Computed values

With r2SCAN+rVV10, we obtain for Ho-doped tetragonal (P42/nmc) ZrO2 with Ho on 6.25% of cation sites and compensating vacancies on 1.56% of O sites (fully relaxed Zr30Ho2O63 supercell, one special quasi-random structure) an average effective coordination number of Ho of 7.7, an average bond length of Ho of 2.316 Å, an average effective coordination number of Zr of 6.8, an average bond length of Zr of 2.159 Å, an average effective coordination number of O of 3.4 and an average bond length of O of 2.167 Å.